Calculated properties

- monoclinic Ta₂VO₆ (space group C2/m): r2SCAN+U Ta phonon band center 189 cm-1, V phonon band center 203 cm-1, O phonon band center 459 cm-1
- orthorhombic BaCuTe₂O₇ (space group Ama2): r²SCAN Ba phonon band center 97 cm-1, Cu phonon band center 210 cm-1, Te phonon band center 216 cm-1, O phonon band center 434 cm-1
- Cu2ZnSnTe2Se2 (space group Fmm2): r2SCAN+rVV10 Cu phonon band center 124 cm-1, Zn phonon band center 136 cm-1, Sn phonon band center 132 cm-1, Te phonon band center 119 cm-1, Se phonon band center 150 cm-1
- TlAgI2 (space group I4/mcm): r2SCAN+rVV10 Tl phonon band center 37 cm-1, Ag phonon band center 64 cm-1, I phonon band center 74 cm-1
- monoclinic Mg₃ZnV₈O₁₆ (space group C2): r2SCAN+U Mg phonon band center 348 cm-1, Zn phonon band center 189 cm-1, V phonon band center 292 cm-1, O phonon band center 464 cm-1
- K2PdP2 (space group Cmcm): r2SCAN+rVV10 K phonon band center 109 cm-1, Pd phonon band center 125 cm-1, P phonon band center 245 cm-1
- tetragonal LiBiPd₂O₄ (space group P4/nmm): r²SCAN Li phonon band center 437 cm-1, Bi phonon band center 109 cm-1, Pd phonon band center 196 cm-1, O phonon band center 459 cm-1
- Tb3NS3 (space group Pnma): r²SCAN Tb phonon band center 117 cm-1, N phonon band center 485 cm-1, S phonon band center 229 cm-1
- Zn2GeS4 (space group I-42m): r²SCAN Zn phonon band center 146 cm-1, Ge phonon band center 213 cm-1, S phonon band center 266 cm-1
- YFeTeO6 (space group P-31c): r2SCAN+U Y phonon band center 168 cm-1, Fe phonon band center 259 cm-1, Te phonon band center 259 cm-1, O phonon band center 457 cm-1
- tetragonal Zn₂TeSe (space group P-4m2): r2SCAN+rVV10 Zn phonon band center 143 cm-1, Te phonon band center 122 cm-1, Se phonon band center 154 cm-1
- monoclinic Ag₂Al₂SeS₃ (space group C2): r²SCAN Ag phonon band center 68 cm-1, Al phonon band center 323 cm-1, Se phonon band center 154 cm-1, S phonon band center 260 cm-1
- rhombohedral CsNaGa₂H₈ (space group R-3): r²SCAN Cs phonon band center 51 cm-1, Na phonon band center 123 cm-1, Ga phonon band center 117 cm-1, H phonon band center 1004 cm-1
- montroydite (HgO) (space group Pnma): r2SCAN+rVV10 Hg phonon band center 91 cm-1, O phonon band center 379 cm-1
- skutterudite iridium triphosphide: r²SCAN Ir phonon band center 169 cm-1, P phonon band center 368 cm-1
- orthorhombic diantimony trioxide (Sb₂O₃) (space group Pccn): r²SCAN Sb phonon band center 157 cm-1, O phonon band center 410 cm-1
- hexagonal europium sesquioxide: r²SCAN ⟨ωph⟩ 266 cm-1, Debye temperature from the mean lattice vibrational frequency 510 K, largest frequency gap in the phonon band structure 0 cm-1, ZPVE 49.4 meV/atom, specific heat at constant volume at 298 K 0.302 kJ/(kg K)
- monoclinic MnRh₂Te₂Se₂ (space group C2/m): r²SCAN Mn phonon band center 131 cm-1, Rh phonon band center 165 cm-1, Te phonon band center 131 cm-1, Se phonon band center 145 cm-1
- orthorhombic Ba₆Mg₇H₂₆ (space group Immm): r²SCAN Ba phonon band center 87 cm-1, Mg phonon band center 246 cm-1, H phonon band center 882 cm-1
- Y3WO6(BO3) (space group P63): r²SCAN Y phonon band center 181 cm-1, W phonon band center 200 cm-1, B phonon band center 922 cm-1, O phonon band center 465 cm-1
- AgAuGa2O4 (space group P-6m2): r²SCAN ⟨ωph⟩ 323 cm-1, Debye temperature from the mean lattice vibrational frequency 619 K, largest frequency gap in the phonon band structure 0 cm-1, ZPVE 60.0 meV/atom, specific heat at constant volume at 298 K 0.311 kJ/(kg K)
- orthorhombic Sr₅As₄ (space group Cmce): r2SCAN+rVV10 Sr phonon band center 110 cm-1, As phonon band center 127 cm-1
- orthorhombic Sr₃As₄ (space group Fdd2): r2SCAN+rVV10 Sr phonon band center 113 cm-1, As phonon band center 137 cm-1
- SnSi2As4 (space group P-42m): r²SCAN Sn phonon band center 134 cm-1, Si phonon band center 311 cm-1, As phonon band center 159 cm-1
- tetragonal Be₂SnGeP₄ (space group I-4): r²SCAN Be phonon band center 491 cm-1, Sn phonon band center 147 cm-1, Ge phonon band center 199 cm-1, P phonon band center 308 cm-1
- monoclinic InGeF₇ (space group P2₁): r²SCAN In phonon band center 176 cm-1, Ge phonon band center 317 cm-1, F phonon band center 330 cm-1
- monoclinic NaY(PO₄)F (space group C2/m): r²SCAN Na phonon band center 150 cm-1, Y phonon band center 199 cm-1, P phonon band center 656 cm-1, O phonon band center 498 cm-1, F phonon band center 278 cm-1
- tetragonal Zn₂SeS (space group P-4m2): r²SCAN Zn phonon band center 149 cm-1, Se phonon band center 167 cm-1, S phonon band center 267 cm-1
- orthorhombic NaCu₂O₂ (space group Pnma): r²SCAN Na phonon band center 220 cm-1, Cu phonon band center 186 cm-1, O phonon band center 434 cm-1
- monoclinic Ra₂MnCl₆ (space group P2₁/c): r2SCAN+U+rVV10 Ra phonon band center 64 cm-1, Mn phonon band center 153 cm-1, Cl phonon band center 152 cm-1
- trigonal BaRhAsO₆ (space group P312): r²SCAN Ba phonon band center 91 cm-1, Rh phonon band center 274 cm-1, As phonon band center 282 cm-1, O phonon band center 455 cm-1
- MnTe2S6 (space group C2/m): r2SCAN+rVV10 Mn phonon band center 222 cm-1, Te phonon band center 110 cm-1, S phonon band center 216 cm-1